compound & case & functional & remark & result \\
\hline
clean molybdenum (110) surface & reaction Et2S → C2H5S* + C2H5* (Et2S = diethyl sulfide), 1.12 nm² cell & r2SCAN+rVV10 & not checked against measurements & ΔE$_{rxn}$ (separated reactants → adsorbed products) -3.67 eV \\
Ir(111) at a terrace loading of 1.0 F/nm² & etch step *IrF + *F → IrF2(g) (the Ir is an adatom, and takes F from the terrace), 1.02 nm² cell & rev-vdW-DF2//r2SCAN+rVV10 & not checked against measurements; its electronic state is in doubt; the open-shell product is less sure & E$_{rxn}$ to the isolated products 4.36 eV; energy change on desorption of the gaseous product 4.03 eV \\
*CH$_2$CHCH → *CH$_2$CHC + *H over Ru(0001) & - & RPBE//rev-vdW-DF2 & not checked against measurements & energy of reaction with all species adsorbed separately -0.34 eV \\
otherwise clean Si(001)-2×1, calculated in a cell of four dimers & reaction H* + H* → H2(g) (recombinative desorption) at the two atoms of one dimer (Si-H and Si-H), 1.18 nm² cell & rev-vdW-DF2//r2SCAN+rVV10 & not checked against measurements & energy of reaction to the separated products 1.83 eV; reaction energy, final state = products on the surface before desorption 1.76 eV; ΔE$_{des}$ of the gaseous product 0.07 eV \\
clean tungsten (110) surface & reaction SiMe3(NMe2) → SiMe3* + NMe2* (SiMe3(NMe2) = (dimethylamino)trimethylsilane), 1.13 nm² cell & r2SCAN+rVV10 & not checked against measurements & ΔE$_{rxn}$ (separated reactants → adsorbed products) -2.57 eV \\
CH$_2$OH* → CH$_2$* + OH* on N/Ti-terminated TiN(100) & - & RPBE//rev-vdW-DF2 & not checked against measurements & energy of reaction with all species adsorbed separately -0.18 eV \\
methylated amorphous SiO2 (a model of SiOCH), with 2.8 Si-CH3 and 1.4 OH per nm² & reaction [C2H3O2]* + RuCp2 → C5H5* + [C2H3O2]Ru(C5H5) (RuCp2 = bis(cyclopentadienyl)ruthenium) at a full inhibitor layer of acetic acid (bound by AcOH + OH* → C2H3O2* + H2O; 0.7 per nm²), 1.45 nm² cell & r2SCAN+rVV10 & not checked against measurements; one patch of a glass that a learned potential made; the by-product is still bonded; the slab may have a lower form & energy change on going from the separated reactants to an intermediate that retains the by-product 2.02 eV \\
CH$_2$NH$_2$* dissociation to CHNH$_2$* + H* over the Ru/Si-terminated CsCl-type RuSi(110) slab & - & RPBE//rev-vdW-DF2 & not checked against measurements & energy of reaction with all species adsorbed separately 0.26 eV \\